Simulation summary

crystal & symmetry & case & method & result & observed \\
\hline
Ca2SiB7 & Pnma & - & r²SCAN & shear modulus 100 GPa; Young's modulus 241 GPa & - \\
BaYCuFeO5 & P4mm & - & r²SCAN+U & volume 12.9 Å³/atom & - \\
Ca3MnO4 & P2/c & - & r²SCAN+U & magnetic moment 0.00 μB/atom & - \\
CaSiN2 & I-42d & - & PBE & density 3.26 g/cm³; energy above competing phases -41 meV/atom; cohesive energy 5.46 eV/atom & - \\
Mn2Ni3AuIn2 & P-4m2 & - & r²SCAN & density 10.04 g/cm³; cohesive energy 3.77 eV/atom; states at Fermi level 0.419 per eV per atom & - \\
Cs2LiMoCl6 & R-3 & - & r²SCAN+U+rVV10 & volume 27.5 Å³/atom & - \\
NaO & Cmce & - & PBE & formation energy -1.05 eV/atom & Na2O2 (P-62m): formation enthalpy = -510.9 kJ/mol (298 K) \\
FeAl3O6 & R3 & - & HSE06 & computed least direct gap 4.05 eV; density 4.36 g/cm³ & - \\
Mn3Nb6O11 & P-3m1 & - & PBE & formation energy -2.02 eV/atom & - \\
Zr3Be2C4 & R-3m & - & r²SCAN & shear modulus 181 GPa; Young's modulus 428 GPa & - \\
Nb5Ge3C & P63/mcm & - & r²SCAN & volume 15.3 Å³/atom & - \\
Y2Rh3Si5 & C2/c & - & r²SCAN & volume 16.3 Å³/atom & - \\
Ba2MnSbO6 & R-3m & - & r²SCAN+U & magnetic moment 0.00 μB/atom & - \\
GdCuSb2 & P4/nmm & - & r²SCAN & density 8.33 g/cm³; energy above competing phases -7 meV/atom; cohesive energy 3.95 eV/atom; states at Fermi level 0.31 per eV per atom & - \\
RaAg3(PO4)2 & C2/m & - & r²SCAN & formation energy -1.82 eV/atom & - \\
KAgTe & P4/nmm & temperature: 300, doping: 20 & r²SCAN with spin-orbit coupling & conductivity mass with 10²⁰ electrons per cm³ at 300 K 0.27 mₑ; peak power factor with electrons at 300 K for 10 fs 1.6 μW/(cm K²); peak power factor with electrons at 300 K for 10 fs along the best axis 1.7 μW/(cm K²); conductivity mass with 10²⁰ holes per cm³ at 300 K 0.69 mₑ; peak power factor with holes at 300 K for 10 fs 5.7 μW/(cm K²); peak power factor with holes at 300 K for 10 fs along the best axis 8.5 μW/(cm K²) & - \\
TlNb2CTe2 & P-3m1 & - & r²SCAN & bulk modulus 59 GPa & - \\
Na2CrF4 & P21/c & - & PBE & density 3.04 g/cm³; energy above competing phases 117 meV/atom; cohesive energy 4.09 eV/atom & - \\
Cs2Ta4O11 & Imm2 & - & r²SCAN & magnetic moment 0.00 μB/atom & - \\
Rb2HgNiCl6 & I4/mmm & - & HSE06 & magnetic moment 0.00 μB/atom & - \\
LiBa2TiN3 & P4/nmm & - & r²SCAN & volume 16.5 Å³/atom & - \\
FeVF6 & P2/c & - & r²SCAN+rVV10 & density 3.83 g/cm³; energy above competing phases -3 meV/atom; cohesive energy 4.87 eV/atom & - \\
CdFe2Se4 & P222 & - & r²SCAN+rVV10 & volume 26.0 Å³/atom & - \\
LaBiCu2Se4 & P3m1 & - & r²SCAN & formation energy -0.87 eV/atom & - \\